{"formula": "NH2NH* on PhEt-covered Ru(0001) (1.3 PhEt nm⁻²)", "case": "1.59 nm² cell, PhEt: ethylbenzene", "xc": "r²SCAN+rVV10//rev-vdW-DF2", "remark": "the same calculation in rev-vdW-DF2 missed its lab check on clean surfaces; the clean surface's cell may differ in width", "E_ads − E_ads(clean surface), positive if weaker [eV]": 0.37}